AuCuHgSnS4 (I-4); r²SCAN; formation energy -0.28 eV atom⁻¹
CaMgRh2O2 (Fmmm); HISS; volume 14.3 A^3/atom